Computed values

DFT-r2SCAN predicts that dissolved Be in Mo3Si (space group Pm-3n) (rich limits set by the pure elements or spontaneous vacancies, ignoring other compounds) (remark: this method missed its lab check; this route is in doubt) has an equilibrium activation energy for diffusion by the Mo vacancy mechanism, relative to its most stable site (Mo-rich limit) of 5.59 eV and an equilibrium activation energy for diffusion by the Mo vacancy mechanism, relative to its most stable site (Si-rich limit) of 3.39 eV.